DFT results

When BiAgCs2Cl6 double perovskite [Fm-3m] is calculated with PBE0@PBE, the theoretical energy gap is 3.62 eV. Experimentally, BiAgCs2Cl6 (Fm-3m) has a band gap of 2.77 eV (double perovskite).
We ran MACE-MPA-0 (machine-learned potential) on Mo3Ta [Pm-3m] and found that its frequency of the lowest Γ-point optical mode (negative values denote imaginary frequencies) is 46.45 1/cm.